{"compound": "Sb replacing Si near the interface of a SiO₂ overlayer on Si₃N₄", "system": "interface 2, depth 1.3 Å into a-SiO₂, CN(N) = 1, CN(O) = 3", "method": "HISS", "remark": "one site in one model; shallow levels aren't counted", "stable charge state at the VBM of amorphous Si₃N₄ [e]": 1, "charge state of lowest formation energy at the conduction band minimum of amorphous Si₃N₄ [e]": -1}